First-principles data

crystal  space group  case  method  result  observed
zirconium monosulfide (ZrS)  P4/nmm  -  DFT (PBE)  lowest zone-centre optic mode frequency (negative when imaginary) 38.08 cm^-1  -
AlN$_{2}$Sc  R$\bar{3}$m  +2% isotropic strain within the (11$\bar{2}$0) plane  vdW-DF-cx  lowest zone-centre optic mode frequency (negative when imaginary) 195.0 cm^-1  -
TiSiO4  F-43m  -  MACE-MPA-0 (machine-learned potential)  lowest zone-centre optic mode frequency (negative when imaginary) -57.95 cm^-1  -
α-aluminum trihydride  -  +2% strain applied along the [0001] axis  DFT (PBEsol)  lowest zone-centre optic mode frequency (negative when imaginary) 281.4 cm^-1  -
AsBrW  -  two-dimensional structure, ε$_{biax}$ = +2% in plane  DFT (PBEsol)  lowest zone-centre optic mode frequency (negative when imaginary) 141.0 cm^-1  -
C$_{2}$NbTa  P4/mmm  -  AM05  lowest zone-centre optic mode frequency (negative when imaginary) 183.2 cm^-1  -
BaFe2HfO6  P4/mmm  -  CHGNet 0.3.0 (machine-learned potential)  lowest zone-centre optic mode frequency (negative when imaginary) -266.4 cm^-1  -
MoSeTe  R3m  +2.4% isotropic strain within the (0001) plane  DFT-LDA  lowest zone-centre optic mode frequency (negative when imaginary) 139.5 cm^-1  -
GeNi$_{2}$Zn  Fm$\bar{3}$m  pressurized to 6 GPa  DFT (PBE)  lowest zone-centre optic mode frequency (negative when imaginary) 152.8 cm^-1  -
rock-salt sodium bromide  -  +4.5% isotropic strain within the (001) plane  PET-OMat-S (machine-learned potential)  lowest zone-centre optic mode frequency (negative when imaginary) 70.80 cm^-1  -
GeO$_{4}$Ti  Cmmm  same cell size and shape as SnGeO$_{4}$  DFT (PBE)  lowest zone-centre optic mode frequency (negative when imaginary) -168.6 cm^-1  -
MoSe2  -  sheet, +0.5% biaxial strain in its plane  MACE-MPA-0+D3(BJ) (machine-learned potential)  lowest zone-centre optic mode frequency (negative when imaginary) 152.8 cm^-1  -
TaNi3  Fm-3m  -  EAM (force field)  lowest zone-centre optic mode frequency (negative when imaginary) 186.3 cm^-1  -
trimagnesium diarsenide (Mg$_{3}$As$_{2}$)  P$\bar{3}$m1  same cell size and shape as Mg$_{3}$Sb$_{2}$  PET-OMAD-S (machine-learned potential)  lowest zone-centre optic mode frequency (negative when imaginary) -60.12 cm^-1  -
CaGeO$_{6}$Ti$_{2}$  Fm$\bar{3}$m  pressurized to 6 GPa  CHGNet 0.3.0 (machine-learned potential)  lowest zone-centre optic mode frequency (negative when imaginary) -313.3 cm^-1  -
tetragonal lead(II) titanate  P4mm  +2.4% biaxial strain in (001), no Poisson relaxation  DFT (PBEsol)  lowest zone-centre optic mode frequency (negative when imaginary) 76.81 cm^-1; mean electronic dielectric constant ε$_{∞}$ 6.982; zero-frequency electronic refractive index (directional average) 2.642; linear birefringence (e-ray index minus o-ray index) -0.100  unstrained PbTiO3 (P4mm): electronic permittivity 7 (300 K); unstrained PbTiO3 (tetragonal, P4mm): refractive index 2.75 (at 589 nm)